PBEsol run on RhPt2Si (space group C2/m) finished: near-Fermi-level density of states (DOS, window half-width ≈ 0.2 eV) = 0.742 states/eV per atom, VRH shear modulus G = 76.21 GPa, modulus of elasticity (Hill average) = 207.3 GPa, isotropic Poisson ratio (VRH) = 0.360, longitudinal wave velocity of the polycrystalline aggregate = 4.758 km s⁻¹, aggregate shear-wave velocity V_S = 2.223 km s⁻¹
PBEsol run on tetragonal MnVCaP2 (space group I-4m2) finished: near-Fermi-level density of states (DOS, window half-width ≈ 0.2 eV) = 0.736 states/eV per atom, near-E_F spin polarization = 2.12 %, VRH shear modulus G = 45.14 GPa, modulus of elasticity (Hill average) = 113.2 GPa, elastic tensor component C11 = 155.7 GPa, elastic tensor component C12 = 99.20 GPa
AM05 run on rhombohedral ordered GaAs0.2Sb0.8 (space group R3m) finished: near-Fermi-level density of states (DOS, window half-width ≈ 0.2 eV) = 0.035 states/eV per atom
SCAN run on Pt (platinum), uniaxial [001] strain of +1% finished: near-Fermi-level density of states (DOS, window half-width ≈ 0.2 eV) = 1.610 states/eV per atom, average v_F = 4.725 10⁵ m/s, polarization-averaged intraband plasma energy = 9.306 eV, Drude ħω_p (ab-plane component) = 9.318 eV, bare c-axis plasma frequency ω_p,c = 9.283 eV, directionally averaged resistivity–mean free path product = 3.464 10⁻¹⁶ Ω m² [expt.: unstrained Pt (Fm-3m): plasma energy = 6.6 eV (300 K, infrared Drude fit), plasma energy = 5.1 eV]
LDA run on Au2SiSe3 (space group Imm2) finished: near-Fermi-level density of states (DOS, window half-width ≈ 0.2 eV) = 0.316 states/eV per atom
r²SCAN+rVV10 run on trigonal HfTaS3Se (space group P3m1), at the lattice parameters of VHfS3Se finished: near-Fermi-level density of states (DOS, window half-width ≈ 0.2 eV) = 0.389 states/eV per atom
r²SCAN run on tetragonal Ti4Si3Pd (space group P4/mmm) finished: near-Fermi-level density of states (DOS, window half-width ≈ 0.2 eV) = 0.652 states/eV per atom
PBEsol run on tetragonal Pt2WMg (space group P4/mmm) finished: near-Fermi-level density of states (DOS, window half-width ≈ 0.2 eV) = 0.505 states/eV per atom, VRH shear modulus G = 108.4 GPa, modulus of elasticity (Hill average) = 274.2 GPa, elastic tensor component C11 = 422.2 GPa, elastic tensor component C12 = 47.92 GPa, elastic tensor component C13 = 134.0 GPa